Fm-3m Au(100) on P42/mnm ZnSb2O6(100) was studied in r²SCAN+rVV10 with HSE06 band edges (remark: this method failed a lab check: a barrier's change between two metals on one substrate), where its Schottky barrier Φ_n equals -0.0564 eV and its Schottky barrier Φ_p equals 2.87 eV.